Calculated properties

compound; theory; remark; harmonic specific heat at 100 K [J/g·K]; harmonic specific heat at 150 K [J/g·K]; harmonic specific heat at 200 K [J/g·K]; harmonic specific heat at 250 K [J/g·K]; harmonic specific heat at 300 K [J/g·K]; harmonic specific heat at 400 K [J/g·K]
a-Zr₆₂Ti₁₂Si₂₆; r²SCAN; a learned potential made the glass; 0.211; 0.272; 0.303; 0.321; 0.331; 0.342
amorphous Sn63In29Ga8 oxide; r2SCAN+rVV10; a learned potential made the glass; 0.158; 0.235; 0.296; 0.341; 0.374; 0.416